Calculated properties

Calculations on a (1 0 1)-oriented Ge₃LaRh surface in #107 (outermost layer Ge, subsurface Ge and Rh) with DFT (r2SCAN) yield a WF of 4.74 eV. With DFT (r2SCAN), we obtain for the (100) surface of Ni2Zn3Ge in Fd-3m (ending in 4 Zn over Zn) a WF of 4.20 eV.